DFT results

According to r2SCAN, Ti₃InB (space group Pm3̄m, No. 221) has a total magnetic moment per atom of 0.00 μ_B/atom.
At the r²SCAN+U level, PbMgV₂O₈ (space group C2/m, No. 12) shows a total magnetic moment per atom of 0.00 μ_B/atom.
According to r²SCAN+rVV10, In₄GaAs₅ (space group R3m, No. 160) has a total magnetic moment per atom of 0.00 μ_B/atom.
According to r²SCAN+rVV10, Ta₃Co₃Sb₄ (space group I4̄3d, No. 220) has a total magnetic moment per atom of 0.00 μ_B/atom.
According to r2SCAN, CuVMoO₅(TeO₃) (space group P2₁/c, No. 14) has a total magnetic moment per atom of 0.00 μ_B/atom.
At the r²SCAN+rVV10 level, Cs₂Cu₂MgI₆ (space group P2₁/m, No. 11) shows a total magnetic moment per atom of 0.00 μ_B/atom.
At the r2SCAN level, ErPdSb (space group P6₃mc, No. 186) (remark: 4f moments left out) shows a total magnetic moment per atom of 0.00 μ_B/atom.
According to HSEsol, Ca₅Zn₁₂GaSb₁₂ (space group P3̄1m, No. 162) has a total magnetic moment per atom of 0.00 μ_B/atom.
According to r²SCAN+rVV10, GdBi₆Ge₅SbTe₁₄ (space group Cm, No. 8) (remark: the magnetic order is undecided) has a total magnetic moment per atom of 0.26 μ_B/atom.
According to r²SCAN+U+rVV10, BiCuO2 (space group P2/c) has a total magnetic moment per atom of 0.00 μ_B/atom.
According to r2SCAN, BaSi₂O₂N₂ (space group P2₁/c, No. 14) has a total magnetic moment per atom of 0.00 μ_B/atom.
At the r2SCAN level, KNbO3 (space group Pm-3m) shows a total magnetic moment per atom of 0.00 μ_B/atom.
At the r²SCAN+D4 level, Pt3AuBi5Te3 (space group P3m1) shows a total magnetic moment per atom of 0.00 μ_B/atom.
According to r2SCAN, Zn₁₆In₂O₁₉ (space group Immm, No. 71) has a total magnetic moment per atom of 0.00 μ_B/atom.
According to r2SCAN, MgZn₄S₅ (space group Pmn2₁, No. 31) has a total magnetic moment per atom of 0.00 μ_B/atom.
According to HSE06+D3, AgAlTe2 (space group I-42d) has a total magnetic moment per atom of 0.00 μ_B/atom.